Within r2SCAN+rVV10//rev-vdW-DF2, the reaction Rh(CH2CHCHCH2)(Cp)* → Rh(CH2CHCHCH)(Cp)* + H* on Rh(111) precovered with 10.2 O per nm² (A = 1.57 nm²) (remark: the same calculation in rev-vdW-DF2 missed its lab check on clean surfaces' barriers; any barrier to entering the layer is left out; the slab's lower magnetic state isn't used) is found to have a transition-state energy referenced to the vapour-phase reactant of -0.49 eV. the reaction Ru(PhEt)(chd)* → Ru(chd)* + PhEt* on Ru(10-15) precovered with 1.2 PhEt per nm² (1.69 nm² cell, PhEt: ethylbenzene, chd: 1,3-cyclohexadiene) was studied in optB88-vdW//rev-vdW-DF2 (remark: the same calculation in rev-vdW-DF2 missed its lab check on clean surfaces' barriers; the saddle has no imaginary mode on a rigid slab), where its transition-state energy referenced to the vapour-phase reactant equals -4.77 eV. Within RPBE//rev-vdW-DF2, O loss from MoO₂(acac)2* to give MoO(acac)2*, with O left adsorbed, on Mo(110) already covered by 4.6 adsorbed H per nm² (1.75 nm² cell, acac: acetylacetonate) is found to have a transition-state energy referenced to the vapour-phase reactant of -2.35 eV. the reaction RuCl2(CO)3* → RuCl2(CO)2* + CO* on Ru/Si-terminated CsCl-type RuSi(110) precovered with 16.5 Ru per nm² (0.97 nm² cell) was studied in optB88-vdW//rev-vdW-DF2 (remark: the same calculation in rev-vdW-DF2 missed its lab check on clean surfaces' barriers; the surface itself rearranges; the program warned about an electronic state), where its transition-state energy referenced to the vapour-phase reactant equals -5.48 eV and its ΔΔE_TS (covered − clean, each vs. gas phase) equals -2.82 eV. the reaction Ir(C2H4)2(acac)* → Ir(CH3C(O)CC(CH3)O)(C2H4)2* + H* on Ir(211) precovered with 4.4 Al per nm² (1.82 nm² cell, acac: acetylacetonate) was studied in rev-vdW-DF2 (remark: this method missed its lab check on clean surfaces' barriers; the barrier may be far too high, as the path may not begin at the reactant's lowest pose), where its transition-state energy referenced to the vapour-phase reactant equals -3.04 eV. Within optB88-vdW//rev-vdW-DF2, the splitting of surface-bound Si₃H₈ into adsorbed SiH₃SiHSiH₃ and one hydrogen adatom on the silicon-terminated (101̄2) face of NbSi₂ precovered with 9.1 chlorine atoms per square nanometer (A = 1.53 nm²) (remark: the same calculation in rev-vdW-DF2 missed its lab check on clean surfaces' barriers; the layer has a lower arrangement that the search missed; the barrier may be too high, as the path starts above the reactants' lowest state; the surface itself rearranges; the layer rearranges into a higher form than its reference, and a lower one may exist; the search may have missed a lower arrangement of the layer; may include a further rebuilding of the surface) is found to have a transition-state energy referenced to the vapour-phase reactant of 1.73 eV. Within RPBE//rev-vdW-DF2, the reaction Si2H6* → 2 SiH3* on Si-terminated CoSi2(111) precovered with 3.4 (EtCp) per nm² (A = 1.49 nm²) (remark: the layer has a lower arrangement that the search missed; DFT didn't follow the whole path) is found to have a transition-state energy referenced to the vapour-phase reactant of 3.42 eV. Within RPBE//rev-vdW-DF2, the TaCl₅* → TaCl₄* + Cl* step on Al-terminated Al₃Ta(110) at a CH₃CH(CH₂)CH₃ precoverage of 3.6 nm⁻² (A = 1.4 nm²) (remark: the layer rearranges into a higher form than its reference, and a lower one may exist) is found to have a transition-state energy referenced to the vapour-phase reactant of 3.00 eV and a ΔΔE_TS (covered − clean, each vs. gas phase) of 3.62 eV.